DFT results

* the reaction SiHCl3* → SiCl3* + H* on Si-terminated NbSi2(10-12) precovered with 3.9 CH3O per nm², 1.53 nm² cell: harmonic transition-state theory on r2SCAN+rVV10//rev-vdW-DF2 (remark: the same calculation in rev-vdW-DF2 missed its lab check on clean surfaces' barriers; it may split as it lands; the saddle is mainly another motion than the bond's breaking; may be too fast, as any rise to the separated fragments isn't counted) log10 of the rate constant of the forward reaction in s⁻¹ at 200 °C 8.8, log10 of the rate constant of the forward reaction in s⁻¹ at 300 °C 9.3, log10 of the rate constant of the forward reaction in s⁻¹ at 400 °C 9.6
* amorphous Ga-Zn oxide (Ga:Zn = 1:5), O atom (bonded to 1 Ga and 3 Zn at 1.83 to 2.07 Å), defect-free, quenched sample 3: r2SCAN with semicore states (remark: such values missed their lab check; a learned potential made the glass) NQCC C_Q for ¹⁷O -2.76 MHz